Calculations on the CHCHCHCHC* + O* → CCHCHCHC* + OH* step on the (0001) surface of Ru with r2SCAN+rVV10//rev-vdW-DF2 (remark: the same calculation in rev-vdW-DF2 missed its lab check) yield an activation barrier with respect to the separately adsorbed reactants of 1.54 eV.

Calculations on the reaction Y-O + H2O → Y-OH + H-O of one molecule with one Y-O bond in amorphous Y2O3 (at one 2.27 Å bond picked for a low product and as typical, with the attacked Y bonded to 7 O, and the leaving O to 4 Y at angles of 93°, 123° and 133° to the bond) with r2SCAN+rVV10 (remark: not checked against measurements; a learned potential made the glass; other bonds change too; the search is unsure in glasses with a metal) yield a reactant complex energy with respect to the isolated molecule and the empty glass of 0.38 eV.

Calculations on a three-Ga-backed N dangling-bond trap near the HfO₂-on-GaN(0001) interface (1.1 Å into the GaN from interface 2, the N face, (000-1), of GaN against HfO2, total charge 0, reaction: N• + H2 → N-H + H) with RPBE (remark: one path at one site in one model; the start is hardly a minimum; the released atom ends up bonded, not free; not checked against measurements) yield an energy change of the reaction (products minus reactants) of -0.90 eV.

Calculations on the gas-phase reaction Ga(vinyl)3 → Ga(vinyl)2 + vinyl with a collision-limit estimate on CCSD(T)//PBE0-D3(BJ) (remark: not checked against measurements) yield a log10 k∞ (s⁻¹), upper bound, 200 °C of -20.5, a log10 k∞ (s⁻¹), upper bound, 300 °C of -13.5 and a log10 k∞ (s⁻¹), upper bound, 400 °C of -8.6.

Calculations on interstitial Cl in amorphous Ga-Zn oxide (Ga:Zn = 1:5) (at a site where it rests at charge -1 as a chloride ion, with Cl bonded to Zn at 2.29 Å, Zn at 2.41 Å, Fermi level at the conduction band minimum, against ½Cl2) with DD-PBE0 (remark: a learned potential made the glass; not checked against measurements; one site in one model) yield a formation energy in charge state -1 of -2.35 eV.

With r2SCAN-D4//ωB97X-D3(BJ), we obtain for the gas-phase ion-pair formation e⁻ + BCl(NEt2) → B(NEt2)⁺ + Cl⁻ + e⁻ (remark: not checked against measurements) a thermodynamic energy threshold E_thr at 0 K of 8.10 eV.

Calculations on a self-supporting film (orientation (110), thickness 5.06 nm) of cubic copper (Fm3̄m, no. 225) ([11̄0] transport, 40 ML slab, 300 K) with PBEsol on rescaled r2SCAN geometries (remark: not checked against measurements) yield a ballistic conductance normalised to width of 75.6 G₀/nm, a ballistic conductance per unit area of 1.16 ×10¹⁵ S/m², a ballistic conductance per area normalized to the bulk value of 0.982 and a σ/σ_bulk (same constant τ) of 0.927.

With r2SCAN on r2SCAN+rVV10 geometries, we obtain for a Cl atom (bonded to 3 Co of the surface) of reacted AlMe2Cl (split into CH3Al (on Co), CH3 (on Co) and Cl (on Co)) on adsorbate-free Co(0001) (adsorbed at a surface density of 1.19 × 10¹⁴ per cm²) (remark: other products may be lower) a ground-state q_Bader(Cl) of -0.57 e, a Q_Bader of Cl (final state, incl. core-hole charge) of -0.06 e and an adsorbate's uptake of Bader electrons in response to core ionisation (overstates the charge transfer) of 0.57.

Calculations on interstitial F in amorphous In-Ga-Zn-O with an In:Ga:Zn atomic ratio of 1:3:6 (fluoride when the charge is -1, F bridging Zn, Zn and In at 1.97, 2.23 and 2.27 Å respectively, Fermi level at the CB minimum, μ_F taken from ½F₂) with DFT-HSE06 (remark: a learned potential made the glass; not checked against measurements; one site in one model) yield a formation energy in charge state -1 of -3.05 eV.

Calculations on one Kr atom in amorphous BN with sp² bonding (passing through the bottleneck of one cell (ring of 7 B and 7 N), centred 1.55 Å from the nearest atom of the undeformed glass, tightest contact Kr to B at 2.43 Å) with rev-vdW-DF2 on r2SCAN+rVV10 geometries (remark: not checked against measurements; the glass is a bond-switching model; bonds of the glass change) yield an overall permeation barrier along the optimal minimum-energy path (MEP) through the glass, referenced to the isolated gas species of 4.34 eV and a diffusion barrier (highest point on the lowest-barrier path through the glass, relative to the lowest-energy site) of 4.60 eV.

Calculations on individual Au atom on a free-standing 1H-MoS₂ membrane with a defect cut from its upper face by removing one Mo and three S atoms bonded to it with RPBE on r2SCAN+rVV10 geometries (remark: the same calculation in r2SCAN+rVV10 missed its lab check) yield an E_sheet + E_free atom − E_sheet+atom at the most stable site of 2.25 eV, an energy at the top of the pass-through barrier, relative to the atom far from the sheet of -1.52 eV, a most favorable site energy, adatom on the perfect sheet as reference of -1.92 eV and an energy at the through-sheet saddle point with respect to an adatom on the defect-free sheet of -1.19 eV.

With r2SCAN+rVV10, we obtain for an unsupported (001) nanosheet comprising 6 cationic layers of orthorhombic Pca21-HfO₂ (polar axis along c, uptake of 2 HF per face per 26 Å² cell, face polarity as cut) (remark: not checked against measurements; the film left that phase as it relaxed, and what it became depends on the search) a bond length averaged over cation layer 1 counting inward from the face toward which the polarization points of 2.099 Å, a bond length averaged over cation layer 2 counting inward from the face toward which the polarization points of 2.110 Å, a bond length averaged over cation layer 3 counting inward from the face toward which the polarization points of 2.108 Å, a bond length averaged over cation layer 4 counting inward from the face toward which the polarization points of 2.108 Å, a bond length averaged over cation layer 5 counting inward from the face toward which the polarization points of 2.110 Å and a bond length averaged over cation layer 6 counting inward from the face toward which the polarization points of 2.096 Å.

Calculations on cubic niobium (Im3̄m, no. 229) (tensile axis ∥ [100], all other σij = 0) with DFT-PBEsol (remark: past the first instability in r2SCAN) yield a true stress at 20% elongation of 18.3 GPa.

Calculations on gaseous ReO2H (name: hydridodioxorhenium) with ωB97M-V without VV10//ωB97X-D3(BJ) (remark: a ground state's spin is unsure) yield a μ_tot of 1.49 D.

With RPBE, we obtain for cubic GaRhLi₂ (F4̄3m, no. 216) (remark: not checked against measurements) an EPC constant λ of 0.296, an electron–phonon transport coupling parameter of 0.308 and an ω_log of 15.7 meV.

With a collision-limit estimate on ωB97M-V//PBE0-D3(BJ), we obtain for the gas-phase reaction InCl(OH)2 → InCl(OH) + OH (remark: not checked against measurements) a log10 k∞ (s⁻¹), upper bound, 200 °C of -19.8, a log10 k∞ (s⁻¹), upper bound, 300 °C of -13.1 and a log10 k∞ (s⁻¹), upper bound, 400 °C of -8.5.

Calculations on the gas-phase reaction CdEt2 → CdHEt + C2H4 with CCSD(T)//PBE0-D3(BJ) (remark: not checked against measurements) yield a reaction enthalpy ΔHr at T = 298 K of 90.1 kJ/mol.

With DFT-r2SCAN, we obtain for an Al interstitial (Alᵢ) in tetragonal hafnium silicate (I4₁/amd, no. 141) (remark: the guest may have taken a host atom's site) a shortest Al–O separation, defect charge -1 of 1.67 Å and a shortest Al–O separation, defect charge -3 of 1.71 Å.

Calculations on an In atom (bonded to 4 O and 1 H; to 5 O without the defect; 1.90 Å from the defect) at an O vacancy holding one H (charge +1; as H on metal; the missing O was bonded to 2 In and 1 Ga; nearest metals In at 2.0 Å, Ga at 2.0 Å, In at 2.1 Å, Ga at 3.0 Å and In at 3.5 Å) in a-InGaZnO₄ (low density, 5.24 g/cc) with LAK on r2SCAN geometries (remark: such values missed their lab check, which had only other elements; a learned potential made the glass) yield an indium-115 quadrupolar coupling C_Q of 282 MHz.

With RPBE//rev-vdW-DF2, we obtain for the reaction AlH(EtCp)* → AlH* + (EtCp)* on Al-terminated RuAl(100) (remark: DFT didn't follow the whole path) an intrinsic activation energy of the surface step, from the adsorbed reactant of 0.54 eV.

Calculations on an O atom (neighbours Zn at 1.97 Å (which has 4 O), Zn at 2.03 Å (4 O), In at 2.19 Å (5 O), In at 2.39 Å (6 O); H at 2.18 Å; 2.18 Å from the defect) at interstitial H (charge 0; as H on metal; nearest metals Zn at 1.7 Å, Zn at 1.9 Å, In at 2.1 Å, In at 2.7 Å and Zn at 3.1 Å) in amorphous ternary oxide containing indium and zinc in a mole ratio of 1 to 3 with DFT-r2SCAN (remark: a learned potential made the glass; the structure isn't a minimum in HSE06; this form is never the stable one in HSE06) yield a site-projected s spin magnetisation (PAW sphere) of 0.005 electrons and a spin-up minus spin-down p occupancy of the atom's PAW sphere of 0.121 electrons.

Calculations on an unsupported (100) nanosheet comprising 6 cationic layers of orthorhombic Pca21-Hf₀.₅Zr₀.₅O₂ (3 H₂O adsorbed for every 26 Å² of each face, alternately stacked Hf and Zr planes, polar direction parallel to c) with HSE06 on r2SCAN+rVV10 geometries (remark: not checked against measurements; some molecules are loosely bound and turn easily; sensitive to the arrangement of H) yield a vacuum level difference between the polar faces (positive minus negative) of -1.33 eV and a Δ(E_vac − E_VBM) relative to the bare film (bulk VBM, mean of the two faces) of -1.97 eV.

With ωB97M-V//ωB97X-D3(BJ), we obtain for dissociative electron attachment to gas-phase SnF₂(NH₂) yielding F⁻ and SnF(NH₂) (remark: not checked against measurements) a thermodynamic energy threshold E_thr at 0 K of -0.43 eV.

Calculations on wurtzite AlN with Ca on 12.5% of the cation sites and Sn on 12.5% of the cation sites (stress-free, one quasi-random Al36Ca6Sn6N48 cell) with DFT-HSE06 (remark: not checked against measurements) yield a unit-cell parameter a of 3.238 Å and a c of 5.145 Å.